Calculated properties

Task: estimate the r²SCAN+rVV10 result for H3Rh [C2/m, no. 12].
Answer: formation energy 0.0 eV/atom

Q: What does r²SCAN+rVV10, from the Fermi surface give for KBa3Hf2Nb2O12 [R-3m]?
A: The mean plasma frequency is 1.74 eV.